First-principles data

We ran ωB97X-D3(BJ) on gaseous MoCl4(OH) (name: tetrachloro(hydroxo)molybdenum) and found that its highest Hirshfeld spin population on one Cl atom is 0.08 and its Hirshfeld spin population on the hydroxo ligand is -0.01. We ran TASK on an N vacancy near the interface of Si3N4 on the polar faces of GaN (a-Si3N4/GaN(000-1) N-face, interface 2, 1.4 Å into the a-Si3N4, site bonded to 3 Si) (remark: one site in one model; a metastable level in HSE06; the same calculation in HSE06 missed its lab check) and found that its transition level above valence band of GaN (+1/0) is 2.94 eV. When the reaction SiH3Cl(g) → SiH2Cl* + H* (dissociative adsorption) at neighbouring atoms of two dimers in one row (bare Si and bare Si) on clean (001) surface of silicon with 2×1 periodicity (periodic surface cell, 2.36 nm²) is calculated with rev-vdW-DF2//r2SCAN+rVV10 (remark: not checked against measurements), the adsorption energy before reaction (negative if bound) is -0.42 eV. We ran r2SCAN+rVV10//rev-vdW-DF2 on SiHCl2(ads) → SiHCl(ads) + Cl(ads) on the Mo(110) surface (remark: not checked against measurements) and found that its reaction energy (each species adsorbed separately) is -1.22 eV. When the gas-phase dissociative ionization e⁻ + Ru(cod)(CO)3 → Ru(CO)3⁺ + cod + 2 e⁻ (cod: 1,5-cyclooctadiene) is calculated with PBE0-D3(BJ)//ωB97X-D3(BJ) (remark: not checked against measurements), the thermochemical threshold energy at 0 K is 9.96 eV. When the gas-phase reaction GeCl3(NHtBu) → GeCl3 + NHtBu is calculated with a collision-limit estimate on PBE0-D3(BJ) (remark: not checked against measurements), the log10 of an upper bound on the high-pressure rate constant in s⁻¹ (200 °C) is -14.7, the log10 of an upper bound on the high-pressure rate constant in s⁻¹ (300 °C) is -8.6 and the log10 of an upper bound on the high-pressure rate constant in s⁻¹ (400 °C) is -4.3. We ran r2SCAN+rVV10 on isolated Al atom on free-standing monolayer 1H-MoS2 stretched biaxially by 6%, with two closest-spaced S vacancies on opposite faces (at the top of the penetration barrier) and found that its distance from the sheet's mid-plane is 0.00 Å, its Bader charge of Al is 1.24 e, its Hirshfeld moment of Al is 0.06 μB, its net spin moment is 1 μB, its shortest Al-Mo distance is 2.48 Å and its deformation energy of the sheet is 0.81 eV. When a surface Al atom (bonded to 3 N and F; 1.8 Å below the adsorbate-free surface's top heavy atom) beside intact adsorbed HfCl4 on AlN(0001) with 0.75 F per top-layer Al atom (θ = 1.00 nm⁻²) is calculated with PBEsol ΔSCF on r2SCAN+rVV10 geometries (remark: its lab check passed, but had no case like this; the slab has an unscreened polarization field; the slab's own field lowers the top's lines by roughly 0.55 eV against the substrate's; a bond of the surface opens), the core-level Al 2p3/2 binding-energy shift (relative to the substrate's own line) is 0.78 eV.